Simulation summary

Within binary-encounter-Bethe (BEB) theory on Hartree-Fock orbitals with an ωB97M-V threshold, gaseous MoF3Cl (name: chlorotrifluoromolybdenum) (remark: not checked against measurements; Hartree-Fock's electronic state may differ from DFT's) is found to have a total electron-impact ionization cross section at 70 eV of 8.96 Å², a total electron-impact ionization cross section at 100 eV of 9.33 Å², a total electron-impact ionization cross section at 200 eV of 8.22 Å², a total electron-impact ionization cross section at 500 eV of 5.26 Å² and a total electron-impact ionization cross section at 1000 eV of 3.31 Å².